- SrMn<sub>2</sub>As<sub>2</sub> [P-3m1], (11-20) face, slab thickness = 4.0 Å: DFT (PBEsol) (remark: not the ground state) magnetic moment per atom 1.35 μB per atom
- rock-salt LiCl [Fm-3m], (110) surface, 9.1 Å film: HSE06@PBE calculated energy gap 6.27 eV [measured: bulk LiCl (NaCl structure, Fm-3m): band gap = 9.4 eV]
- Ti<sub>2</sub>CSi [P2<sub>1</sub>/m], (100) face, slab thickness = 9.3 Å: AM05 electronic density of states near the Fermi level (within about 0.2 eV) 0.756 states/eV per atom
- Sn<sub>3</sub>SbAs<sub>2</sub> [Immm]: PBEsol+D3 (remark: doubtful: it includes the strain energy of another functional's geometry) formation energy from the elements -0.05 eV atom⁻¹
- Au (gold), slab cut parallel to the (111) plane, approximately 9 Å thick, with In on the outermost Au sites: DFT (PBE) (remark: doubtful) electronic density of states near the Fermi level (within about 0.2 eV) 0.384 states/eV per atom
- epsilon-titanium monoxide, (10-10) face, slab thickness = 7.3 Å: DFT-LDA calculated energy gap 0.00 eV
- TaNbN<sub>2</sub> [Imm2], (100) face, slab thickness = 7.4 Å: r2SCAN meta-GGA workfunction 4.37 eV
- hexagonal zinc sulfide, (10-10) face, slab thickness = 13.3 Å: r2SCAN meta-GGA (remark: doubtful: it includes the strain energy of another functional's geometry) surface formation energy 0.49 J m⁻²
- NiH [Fm-3m], neutral B interstitial, 32-atom cell: DFT (PBE) electronic density of states near the Fermi level (within about 0.4 eV) 0.362 states/eV per atom
- CdZrO<sub>3</sub> (cadmium zirconate) [R32]: DFT-LDA (remark: doubtful: it includes the strain energy of another functional's geometry) formation energy from the elements -2.68 eV atom⁻¹
- Sn2GeGa5 [P3m1], As substituting for Ga (next to 7 Ga), 20% As: DFT (PBEsol) electronic density of states near the Fermi level (within about 0.4 eV) 0.364 states/eV per atom
- CoZnAsBr [R3m], (11-20) surface, 7.0 Å film: RPBE (remark: doubtful) electronic density of states near the Fermi level (within about 0.2 eV) 0.466 states/eV per atom